Computed values

| Compound | Symmetry | Case | Method | Cu–Se nearest-neighbour bond length for charge 0 [Å] | Displacement of Cu from the lattice site in charge state 0 [Å] | Cu–Se nearest-neighbour bond length for charge -1 [Å] | Displacement of Cu from the lattice site in charge state -1 [Å] |
|---|---|---|---|---|---|---|---|
| MgSe4Zn3 | P-43m | Cu atom occupying a Zn lattice site (Cu_Zn), ordered phase of the alloy | HSE | 2.43 | 0.00 | 2.44 | 0.01 |